At the B3LYP-D4/C-PCM with 12 explicit outer waters level, [Zn(C2H6O7P2)(H2O)4] in aqueous solution (octahedral, singlet, ligand bound by 2 phosphoryl O, protonated at alcohol O and phosphoryl O ×2; ligand, in any protonation state: 1-hydroxyethane-1,1-diphosphonate) shows an average Zn–O(phosphoryl) bond length of 2.095 Å, an average zinc–water bond length of 2.156 Å, a count of donated hydrogen bonds to outer-sphere water of 7 and a number of solute–outer water hydrogen bonds with the solute as acceptor of 8.